Calculated properties

Crystal & Symmetry & Case & Method & Remark & Result \\
\hline
rhombohedral CuGePS & R3m & under +2.25% shear between [1-100] and [11-20] & HISS & - & strain energy 1.605 meV/atom; shear stress τ 1.227 GPa \\
Zn3Ag5Al4 & Cm & - & r2SCAN meta-GGA & - & N(E) within ~0.4 eV of EF 0.187 states/eV per atom; Voigt–Reuss–Hill shear modulus 48.68 GPa; Young's modulus (Voigt–Reuss–Hill average) 125.9 GPa; ω_max(Γ) of the simulation cell 271.9 1/cm; Poisson's ratio νH in the Hill approximation 0.293; speed of sound (longitudinal, polycrystalline) 4.747 km/s \\
PbGe2 & I41/amd & on the lattice of SnGe2 & r2SCAN meta-GGA & - & avg. NN distance rNN 2.535 Å; Pb-site bond length averaged over the 4 nearest neighbours 2.655 Å \\
orthorhombic GaSr2Si & Amm2 & - & PET-OMAD-S (machine-learned potential) & - & V/N 28.3 Å^3/atom \\
orthorhombic ordered MnAl0.5In1.5 & Fmmm & - & r2SCAN meta-GGA & - & V/N 21.2 Å^3/atom \\
La6Al3ZnCd2 & Cmmm & - & r2SCAN+D4+SOC & - & heat of formation -0.37 eV/atom \\
TaPt & P4/nmm & - & optB88-vdW & - & lowest optical-branch frequency at the BZ center (negative for an imaginary mode) 105.9 1/cm \\
cubic NiBa2TeO6 & Fm-3m & - & r2SCAN meta-GGA & not the ground state & heat of formation -2.10 eV/atom \\
orthorhombic BiScO4 & Cmmm & - & GGA-PBEsol & - & V/N 12.9 Å^3/atom \\
rhombohedral ZnGaInO4 & R3m & - & PET-OMAD-S+D3(BJ) (machine-learned potential) & - & mean κ_lat (T = 300 K) 18.46 W m⁻¹ K⁻¹; κ_lat ⊥ c at 300 K 22.46 W m⁻¹ K⁻¹; κL,c(300 K) 10.46 W m⁻¹ K⁻¹; mean phonon thermal conductivity κph at 300 K, excluding phonon-isotope scattering 18.93 W m⁻¹ K⁻¹ \\
trigonal Al3Ga3P2Sb4 & P3m1 & +1.5% uniaxial deformation along [11-20] & HSE06 hybrid DFT & - & calculated minimum direct band gap 0.153 eV \\
trigonal ordered Cs0.5Na0.5ZnSb & P-3m1 & - & LAK & doubtful: it includes the strain energy of another functional's geometry & heat of formation -0.45 eV/atom \\
L-Mg2NF & - & - & PET-MAD-S 1.6 (machine-learned potential) & - & heat of formation -2.05 eV/atom \\
tetragonal ZnBeSe2 & P-4m2 & - & PBEsol+D3 & - & V/N 19.1 Å^3/atom \\
trigonal ordered Hf0.25Zr0.75Se1.5Te0.5 & P3m1 & - & r2SCAN+D3(BJ) & - & unit cell dimension a 3.823 Å; c-axis length 25.39 Å; crystal density 6.104 g/cc; avg. NN distance rNN 2.718 Å; distance from tellurium to the closest atom in its first coordination shell 2.877 Å; maximum distance from Te to its first-shell neighbors 2.904 Å \\
monoclinic ordered Cd0.25Zn0.75Se0.5S0.25Te0.25 & Cm & - & GGA-PBEsol & - & Voigt–Reuss–Hill shear modulus 22.79 GPa; Young's modulus (Voigt–Reuss–Hill average) 60.31 GPa; ω_max(Γ) of the simulation cell 279.5 1/cm; formation energy referenced to the Cm phases of CdZn3S3Te and CdZn3Se3Te 2.392 meV/atom; Poisson's ratio νH in the Hill approximation 0.323; speed of sound (longitudinal, polycrystalline) 4.032 km/s \\